{"compound": "Mg8Rh2Zn", "space_group": "#12", "method": "r2SCAN", "interband contribution to ε2 at 3 eV": 11, "interband contribution to ε2 at 5 eV": 3.7}
{"compound": "Ir3MgMo2", "space_group": "#123", "method": "r2SCAN", "interband contribution to ε2 at 0.5 eV": 37, "interband contribution to ε2 at 0.75 eV": 34, "interband contribution to ε2 at 1 eV": 40, "interband contribution to ε2 at 1.25 eV": 39, "interband contribution to ε2 at 1.5 eV": 37, "interband contribution to ε2 at 2 eV": 35}
{"compound": "BF4Sn", "space_group": "#14", "method": "r2SCAN", "interband contribution to ε2 at 3 eV": 2.3, "interband contribution to ε2 at 5 eV": 1.3}
{"compound": "ordered Ba0.5Sr0.5Mg", "space_group": "#225", "method": "r2SCAN", "interband contribution to ε2 at 3 eV": 5.9, "interband contribution to ε2 at 5 eV": 2.2}
{"compound": "AlB2-type TiB2", "space_group": "P6/mmm", "method": "r2SCAN", "interband contribution to ε2 at 3 eV": 14, "interband contribution to ε2 at 5 eV": 8.9}
{"compound": "AuIn3Mg12", "space_group": "#123", "method": "r2SCAN", "interband contribution to ε2 at 3 eV": 6.4, "interband contribution to ε2 at 5 eV": 1.4}
{"compound": "MgMn2Pd5", "space_group": "#139", "method": "r2SCAN", "interband contribution to ε2 at 0.5 eV": 67, "interband contribution to ε2 at 0.75 eV": 57, "interband contribution to ε2 at 1 eV": 29, "interband contribution to ε2 at 1.25 eV": 35, "interband contribution to ε2 at 1.5 eV": 34, "interband contribution to ε2 at 2 eV": 28}
{"compound": "Ca2CoRu3B4", "space_group": "P-4m2", "method": "r2SCAN", "interband contribution to ε2 at 0.5 eV": 34, "interband contribution to ε2 at 0.75 eV": 15, "interband contribution to ε2 at 1 eV": 8.7, "interband contribution to ε2 at 1.25 eV": 8.6, "interband contribution to ε2 at 1.5 eV": 11, "interband contribution to ε2 at 2 eV": 10}
{"compound": "MgYZr2", "space_group": "#99", "method": "r2SCAN", "interband contribution to ε2 at 0.5 eV": 74, "interband contribution to ε2 at 0.75 eV": 44, "interband contribution to ε2 at 1 eV": 41, "interband contribution to ε2 at 1.25 eV": 33, "interband contribution to ε2 at 1.5 eV": 30, "interband contribution to ε2 at 2 eV": 20}
{"compound": "AuPt3", "space_group": "#221", "method": "r2SCAN", "interband contribution to ε2 at 3 eV": 10, "interband contribution to ε2 at 5 eV": 4.5}
{"compound": "Ca2Pd4Sn3Bi", "space_group": "P-4m2", "method": "r2SCAN", "interband contribution to ε2 at 3 eV": 6.0, "interband contribution to ε2 at 5 eV": 6.9}
{"compound": "half-Heusler AsHfIr", "space_group": "#216", "method": "r2SCAN", "interband contribution to ε2 at 0.5 eV": 5.0, "interband contribution to ε2 at 0.75 eV": 4.5, "interband contribution to ε2 at 1 eV": 4.3, "interband contribution to ε2 at 1.25 eV": 4.2, "interband contribution to ε2 at 1.5 eV": 4.4, "interband contribution to ε2 at 2 eV": 5.5}